Calculated properties

Calculations on a neutral tungsten-site vacancy in NbWIr₂ (Pmmm) (supercell of 32 atoms) with HSE06 hybrid DFT yield a density of states within about 0.4 eV of the Fermi energy of 0.574 states/eV per atom.

With optB88-vdW, we obtain for Au substituting for Rh in Cr2Rh (Fd-3m) (1 in 8) a density of states within about 0.4 eV of the Fermi energy of 0.941 states/eV per atom.

Calculations on a vanadium substitutional on molybdenum (site 3 of 5) in ordered W₀.₃₇₅Mo₀.₆₂₅ (Pmm2) (on 1 of 20 sublattice sites) with SOGGA yield a density of states within about 0.4 eV of the Fermi energy of 0.556 states/eV per atom.

With DFT (PBEsol), we obtain for a neutral strontium-site vacancy (14-fold site) in Ba₂Sr₃In₅Sn (P6̄m2) (supercell of 33 atoms) a density of states within about 0.4 eV of the Fermi energy of 0.469 states/eV per atom.

With HSEsol, we obtain for a platinum substitutional on rhodium (next to 12 Ir) in Ir₇Rh₃ (P1̄) (on 1 of 9 sublattice sites) a density of states within about 0.4 eV of the Fermi energy of 0.764 states/eV per atom.

With GFN1-xTB (tight binding), we obtain for a neutral tantalum-site vacancy in TaNbW₂S₈ (P6̄m2) (supercell of 48 atoms) a density of states within about 0.4 eV of the Fermi energy of 0.483 states/eV per atom.

With r2SCAN meta-GGA, we obtain for La2Pd4BiSb3 (P-4m2) a density of states within about 0.4 eV of the Fermi energy of 0.408 states/eV per atom.

Calculations on a neutral tungsten-site vacancy in CoNiW₂P₄ (P3̄m1) (supercell of 32 atoms) with r2SCAN meta-GGA yield a density of states within about 0.4 eV of the Fermi energy of 0.326 states/eV per atom.

Calculations on a neutral Ir vacancy in ZrIrIn5 (P4/mmm) (28-atom cell) with r²SCAN+SOC yield a density of states within about 0.4 eV of the Fermi energy of 0.416 states/eV per atom.

Calculations on a neutral palladium-on-magnesium antisite defect (site 4 of 4) in Mg₃Pd (P6₃cm) (supercell of 24 atoms) with HSE06 hybrid DFT yield a density of states within about 0.4 eV of the Fermi energy of 0.364 states/eV per atom.

With r2SCAN meta-GGA, we obtain for Lu₅ScAl₂N (I4mm) a density of states within about 0.4 eV of the Fermi energy of 0.743 states/eV per atom, a G_VRH of 51.45 GPa, a Young's modulus E in the Hill approximation of 125.7 GPa, a formation energy referenced to the Fm3̄m phases of Sc₆Al₂N and Lu₆Al₂N of 4.055 meV atom⁻¹, a Voigt-Reuss-Hill Poisson ratio ν_VRH of 0.222 and an aggregate compressional wave velocity V_P of 4.137 km/s.

Calculations on a neutral B-on-Ge antisite in Sc3Ir3BGe2 (P31m) (27-atom cell) with r2SCAN meta-GGA yield a density of states within about 0.4 eV of the Fermi energy of 0.312 states/eV per atom.

With HSE06 hybrid DFT, we obtain for ω-Ti a density of states within about 0.4 eV of the Fermi energy of 0.640 states/eV per atom.

Calculations on Ga substituting for Pd (site 1 of 4) in Pd20Te7 (R-3) (1 in 20) with DFT (PBEsol) yield a density of states within about 0.4 eV of the Fermi energy of 0.427 states/eV per atom.

With r²SCAN+SOC, we obtain for a hafnium substitutional on titanium in CaTiSb₂ (R3̄m) (Hf doping level: 14.3%) a density of states within about 0.4 eV of the Fermi energy of 0.401 states/eV per atom.

Calculations on an arsenic substitutional on sulfur (next to 3 Pt) in ZrPt₂S₂Se₄ (P3m1) (As doping level: 25%) with r²SCAN+rVV10 yield a density of states within about 0.4 eV of the Fermi energy of 0.217 states/eV per atom.